DFT results

## Al$_4$InP$_3$Sb$_2$ (11-20) [R3m], 6.2 Å film
WC results
electron affinity: 4.79 eV

## sodium plutonium chloride (Na$_2$PuCl$_6$) [C2/m]
r2SCAN results
remark: doubtful: the run may have ended in a false, metastable or unconverged electronic or spin state
electron effective mass: 6.85 electron masses